r2SCAN+U gives strontium cerium platinum oxide (Sr2CePtO6) in P21/c a net spin moment of 0.00 μ_B/atom.
r2SCAN+rVV10 gives Rb2S2 in P-62m a net spin moment of 0.00 μ_B/atom.
DFT-r2SCAN predicts that intermetallic TaRh5Bi2 in I4/mmm has a net spin moment of 0.00 μ_B/atom.
DFT-r2SCAN predicts that intermetallic Fe8Co16BeSn7 in Fm-3m has a net spin moment of 1.44 μ_B/atom.
r2SCAN+U gives FeK2GeSi2O9 in P21/m (remark: the magnetic order is undecided) a net spin moment of 0.27 μ_B/atom.
DFT-r2SCAN predicts that FeNi4N in Cmmm (remark: the magnetic order is undecided) has a net spin moment of 0.00 μ_B/atom.
r2SCAN+rVV10 gives ytterbium iridium carbide (Yb3IrC4) in C2/m (remark: the magnetic order is undecided) a net spin moment of 0.00 μ_B/atom.
DFT-r2SCAN predicts that CoIr2Pt2Al4 in I4/mmm (remark: the magnetic order is undecided) has a net spin moment of 0.07 μ_B/atom.